Computed values

| compound | system | functional | remark | result |
|---|---|---|---|---|
| gaseous ZnEt2(NCMe) | name: (acetonitrile)diethylzinc | G0W0@ωB97X-D3(BJ)//ωB97X-D3(BJ) | not checked against measurements | binding energy of occupied level 20 (counted from the highest, with levels of like energy grouped) 23.0 eV; binding energy of occupied level 21 (counted from the highest, with levels of like energy grouped) 25.6 eV; binding energy of occupied level 22 (counted from the highest, with levels of like energy grouped) 29.3 eV |
| gaseous InMe2(dmae) | name: (2-dimethylaminoethoxo)dimethylindium | G0W0@ωB97X-D3(BJ)//ωB97X-D3(BJ) | not checked against measurements | binding energy of occupied level 20 (counted from the highest, with levels of like energy grouped) 23.8 eV; binding energy of occupied level 21 (counted from the highest, with levels of like energy grouped) 23.9 eV; binding energy of occupied level 22 (counted from the highest, with levels of like energy grouped) 28.8 eV; binding energy of occupied level 23 (counted from the highest, with levels of like energy grouped) 29.6 eV |